Simulation summary

When thallium lead iodide (space group Cmcm, #63) is calculated with HSE06 + SOC, the undoped conductivity over relaxation time (a, 900 K) is 3.7e-05 ×10¹⁸ per Ω m s, the undoped conductivity over relaxation time (b, 900 K) is 1.6e-05 ×10¹⁸ per Ω m s and the undoped conductivity over relaxation time (c, 900 K) is 2.6e-05 ×10¹⁸ per Ω m s.
We ran r²SCAN + SOC on Bi2TeI (space group R-3m) (remark: The undoped crystal's own electrons and holes change the coefficient by 10 μV/K or more up to 10²⁰ per cm³ at 300 K, up to 10²⁰ at 600 K and up to 10²¹ at 900 K, and the second set's often at heavier doping and lower temperature too. Those values, of which some even have their sign reversed, hang on the overlap, and on giving electrons and holes the same relaxation time. r2SCAN can close a real gap. HSE06 gives these bands no gap) and found that its undoped conductivity over relaxation time (c, 300 K) is 1.1 ×10¹⁸ per Ω m s, its undoped conductivity over relaxation time (c, 600 K) is 1.6 ×10¹⁸ per Ω m s and its undoped conductivity over relaxation time (c, 900 K) is 2.3 ×10¹⁸ per Ω m s.
When ordered Ga0.5Al0.5Sb0.5As0.5 (space group R3m, #160) is calculated with HSE06 + SOC, the undoped conductivity over relaxation time (a, 300 K) is 0.33 ×10¹⁸ per Ω m s, the undoped conductivity over relaxation time (a, 600 K) is 1.1 ×10¹⁸ per Ω m s, the undoped conductivity over relaxation time (a, 900 K) is 2.2 ×10¹⁸ per Ω m s, the undoped conductivity over relaxation time (c, 300 K) is 0.18 ×10¹⁸ per Ω m s, the undoped conductivity over relaxation time (c, 600 K) is 0.60 ×10¹⁸ per Ω m s and the undoped conductivity over relaxation time (c, 900 K) is 1.2 ×10¹⁸ per Ω m s.
We ran r²SCAN + SOC on Ca4SiN4 (space group P21/c) (remark: The holes are so heavy that they may hop rather than move in bands, which the calculation assumes) and found that its undoped conductivity over relaxation time (best conducting, 900 K) is 0.00014 ×10¹⁸ per Ω m s, its undoped conductivity over relaxation time (second, 900 K) is 9.9e-05 ×10¹⁸ per Ω m s and its undoped conductivity over relaxation time (third, 900 K) is 6.5e-05 ×10¹⁸ per Ω m s.
We ran r²SCAN + SOC on anorpiment (diarsenic trisulfide) and found that its undoped conductivity over relaxation time (best conducting, 900 K) is 3.5e-05 ×10¹⁸ per Ω m s, its undoped conductivity over relaxation time (second, 900 K) is 2.1e-05 ×10¹⁸ per Ω m s and its undoped conductivity over relaxation time (third, 900 K) is 1.6e-05 ×10¹⁸ per Ω m s.
When Ag3(PF6)F2 (space group C222) is calculated with r²SCAN + SOC (remark: The holes are so heavy that they may hop rather than move in bands, which the calculation assumes), the undoped conductivity over relaxation time (a, 900 K) is 0.00020 ×10¹⁸ per Ω m s, the undoped conductivity over relaxation time (b, 900 K) is 0.00025 ×10¹⁸ per Ω m s and the undoped conductivity over relaxation time (c, 900 K) is 0.00010 ×10¹⁸ per Ω m s.
When mercuric telluride (space group P3221, #154) is calculated with r²SCAN + SOC (remark: The undoped crystal's own electrons and holes change the coefficient by 10 μV/K or more up to 10¹⁸ per cm³ at 600 K and up to 10¹⁹ at 900 K, and the second set's often at heavier doping and lower temperature too. Those values, of which some even have their sign reversed, hang on the gap, and on giving electrons and holes the same relaxation time. r2SCAN usually makes a gap too narrow. HSE06 gives these bands a gap of 0.89 eV), the undoped conductivity over relaxation time (a, 300 K) is 6.2e-06 ×10¹⁸ per Ω m s and the undoped conductivity over relaxation time (c, 300 K) is 9.6e-06 ×10¹⁸ per Ω m s.
When SrCa2Te3 (space group P-3m1, #164) is calculated with HSE06 + SOC, the undoped conductivity over relaxation time (a, 900 K) is 2.8e-05 ×10¹⁸ per Ω m s and the undoped conductivity over relaxation time (c, 900 K) is 2.8e-05 ×10¹⁸ per Ω m s.
When As2TeSe2 (space group C2/m, #12) is calculated with r²SCAN + SOC (remark: The undoped crystal's own electrons and holes change the coefficient by 10 μV/K or more up to 10¹⁸ per cm³ at 600 K and up to 10¹⁹ at 900 K, and the second set's often at heavier doping and lower temperature too. Those values, of which some even have their sign reversed, hang on the gap, and on giving electrons and holes the same relaxation time. r2SCAN usually makes a gap too narrow. HSE06 gives these bands a gap of 0.91 eV), the undoped conductivity over relaxation time (300 K) is 7.1e-06 ×10¹⁸ per Ω m s.
When Cs3BAs2 (space group C2/c, #15) is calculated with r²SCAN + SOC, the undoped conductivity over relaxation time (900 K) is 7.9e-05 ×10¹⁸ per Ω m s.
We ran r²SCAN + SOC on AuAlS2 (space group P63/mmc, #194) and found that its undoped conductivity over relaxation time (900 K) is 0.00015 ×10¹⁸ per Ω m s.
We ran r²SCAN + SOC on YAsTe (space group Pnma) (remark: The undoped crystal's own electrons and holes change the coefficient by 10 μV/K or more up to 10²¹ per cm³ at 300 K, up to 10²¹ at 600 K and up to 10²¹ at 900 K, and the second set's often at heavier doping and lower temperature too. Those values, of which some even have their sign reversed, hang on the overlap, and on giving electrons and holes the same relaxation time. r2SCAN can close a real gap. HSE06 gives these bands no gap) and found that its undoped conductivity over relaxation time (a, 300 K) is 25 ×10¹⁸ per Ω m s, its undoped conductivity over relaxation time (a, 600 K) is 24 ×10¹⁸ per Ω m s, its undoped conductivity over relaxation time (a, 900 K) is 23 ×10¹⁸ per Ω m s, its undoped conductivity over relaxation time (c, 300 K) is 47 ×10¹⁸ per Ω m s, its undoped conductivity over relaxation time (c, 600 K) is 52 ×10¹⁸ per Ω m s and its undoped conductivity over relaxation time (c, 900 K) is 60 ×10¹⁸ per Ω m s.
We ran r²SCAN + SOC on Bi3SbSe6 (space group P21/m, #11) (remark: The undoped crystal's own electrons and holes change the coefficient by 10 μV/K or more up to 10¹⁸ per cm³ at 600 K and up to 10¹⁹ at 900 K, and the second set's often at heavier doping and lower temperature too. Those values, of which some even have their sign reversed, hang on the gap, and on giving electrons and holes the same relaxation time. r2SCAN usually makes a gap too narrow. HSE06 gives these bands a gap of 0.86 eV) and found that its undoped conductivity over relaxation time (third, 300 K) is 3.2e-06 ×10¹⁸ per Ω m s.
We ran HSE06 + SOC on YCu2ScO2Se2 (space group P4mm, #99) and found that its undoped conductivity over relaxation time (a, 900 K) is 2.4e-05 ×10¹⁸ per Ω m s and its undoped conductivity over relaxation time (c, 900 K) is 1.8e-05 ×10¹⁸ per Ω m s.
When Ag3VSe3S (space group R3m, #160) is calculated with HSE06 + SOC (remark: The electrons are so heavy that they may hop rather than move in bands, which the calculation assumes), the undoped conductivity over relaxation time (900 K) is 0.0015 ×10¹⁸ per Ω m s.
When As2Te2Se (space group R-3m, #166) is calculated with HSE06 + SOC, the undoped conductivity over relaxation time (300 K) is 1.5e-05 ×10¹⁸ per Ω m s.